Task: estimate the r²SCAN+rVV10 result for a gain peak (mostly the Si-H stretch of SiH bonded to Ge and two Si) in the infrared difference spectrum (after less before, reacting groups only, field normal to the surface, 20 cm-1 line width) of the step GeH4(g) → GeH3* + H* (at the two atoms of one dimer (bare Si and bare Ge)) on Si(001)-(2×1) slab with the remaining surface sites passivated by hydrogen (2.4 nm² surface cell) (remark: not checked against measurements; this method's intensities are noisy on Si and Ge, and weak ones by twofold or more; the product may have lower forms).
Answer: infrared intensity gained (per cell, as that of one line of the same height) 24 km/mol

Q: What does r²SCAN+rVV10 give for a gain peak (mostly the antisymmetric deformation of CH3 bonded to N) in the infrared difference spectrum (after less before, reacting groups only, field normal to the surface, 20 cm-1 line width) of the step O-H* + SiMe2(NMe2)2 → O-SiMe2(NMe2)* + HNMe2 on OH-terminated α-cristobalite SiO2(101) with 4.9 single Si-OH groups per nm² (1.6 nm² surface cell) (remark: not checked against measurements; the product may have lower forms)?
A: The infrared intensity gained (per cell, as that of one line of the same height) is 8.0 km/mol.